Computed values

- CmTeI [Pmmn]: r²SCAN+rVV10 theoretical minimum direct band gap 1.95 eV
- Rb$_{2}$PtClF$_{3}$ [Amm2, #38]: hybrid DFT (HSE06) theoretical minimum direct band gap 3.99 eV, theoretical E$_{gap}$ with SO coupling 3.68 eV, theoretical smallest direct gap including spin–orbit coupling (SOC) 3.83 eV